Computed values

Calculations on GeSbScSe4 (R3m) with optB86b-vdW (remark: doubtful: it includes the strain energy of another functional's geometry) yield a formation energy per atom of -0.76 eV/atom. Calculations on AsAuCsK (Ama2) with r2SCAN yield a volume per atom of 33.8 Å³ per atom. Calculations on Sr4SbBiO (I4mm) with r2SCAN+D3(BJ) yield an average high-frequency dielectric constant of 7.594 and a long-wavelength index of refraction (isotropic average) of 2.756. With r2SCAN, we obtain for Cd3HgS2Se2 (P3m1) (remark: without LO-TO splitting) a top zone-centre optical mode of 287 1/cm. With HSEsol, we obtain for Ba2Pt (R-3m) a density of states N(E) averaged over approximately EF ± 0.2 eV of 0.431 states/eV per atom and a ⟨vF⟩ of 4.778 10⁵ m/s. Calculations on Br2O2Sr2Zn (C2/m) (+1% biaxial strain in the (100) plane) with r2SCAN yield a maximum first-shell O–neighbour separation r_max of 1.789 angstrom and a perpendicular strain ε⊥ along the (100) normal of -0.688 %. With r2SCAN, we obtain for AlTa2 (I4/mmm) a formation energy per atom of -0.15 eV/atom. In experiments on AlTa2 (P42/mnm), the formation enthalpy is -34.2 kJ/mol, or -0.118 eV/atom (298 K, Knudsen effusion mass spectrometry). Calculations on Sn3Te (P4/mmm) with MACE-MPA-0 (machine-learned potential) yield a volume per atom of 30.5 Å³ per atom. With HSE06, we obtain for MgP3SbSn2Zn (P1) a volume per atom of 25.9 Å³ per atom. Calculations on ordered In0.5Ga0.5Se (P3m1) (at 2 GPa) with HSE06+D3 yield a calculated energy gap of 1.28 eV. With r2SCAN, we obtain for Ge4Ni2TaTi (P4mm) (at 10 GPa) a cell parameter a of 3.602 angstrom, a c-axis lattice parameter of 8.503 angstrom, a mass per unit volume of 9.586 g/cc, a mean NN distance of 2.471 angstrom and a mean Ta-site bond distance (CN = 12) of 2.761 angstrom. With SOGGA, we obtain for RhSi2V5 (P-4m2) (remark: doubtful: it includes the strain energy of another functional's geometry) a formation energy per atom of -0.66 eV/atom.